GeSi3C3Sn (P3m1, No. 156) / GFN1-xTB (tight binding) / density of states within about 0.4 eV of the Fermi level 0.100 states/eV per atom / shear modulus (Hill average) 68.39 GPa / Young's modulus (Hill average) 176.2 GPa / elastic constant C11 229.9 GPa / elastic constant C12 77.53 GPa / elastic constant C13 86.12 GPa
TiCo2NiSi2 (P21/m, No. 11), neutral cobalt-on-nickel antisite defect, 24-atom supercell, referenced to the pure elements / DFT (PBEsol) / formation energy 0.1 eV
Sc5Pt4Sn (P4/mmm, No. 123), titanium substitutional on scandium (site 3 of 3), 1 out of 20 / r²SCAN+SOC (remark: doubtful: it includes the strain energy of another functional's geometry) / substitution energy 1.1 eV
Ni7Cu2 (P-31m, No. 162) / SevenNet-l3i5 (machine-learned potential) / formation energy 0.0 eV per atom
MnPtS2O8 (C2/m, No. 12) / DFT (PBEsol) (remark: doubtful) / net magnetic moment 0.6 μB per atom
Ca12Sn3SiO4 (Im-3m) / DFT (PBEsol) / volume 21 Å³ per atom
Hf2Ga2Al (Fdd2), (100) surface, 4.7 Å film / HSE03 / theoretical band gap 0.0 eV
La3Cu2Zn(110) slab (P4/mmm, No. 123), 7.7 Å thick / DFT (PBEsol) / surface energy 0.9 J/m²
MnAu2Zn, (110)-oriented slab, thickness ≈ 9 Å, Ag substituted for the outermost Au / AM05 / density of states within about 0.2 eV of the Fermi level 0.470 states/eV per atom / largest spin moment on one atom 4.115 μB
Ag2CrGaF8(010) slab (Cmmm, No. 65), 3.8 Å thick / r2SCAN meta-GGA / ionization potential 6.8 eV
SnGe2(001) slab (Cmcm, No. 63), H-passivated thin film, t = 10.3 Å / r²SCAN+SOC / work function 4.0 eV
Sc4MoWO12 (Amm2, No. 38) / MGGAC / mean electron effective mass 2.48 electron masses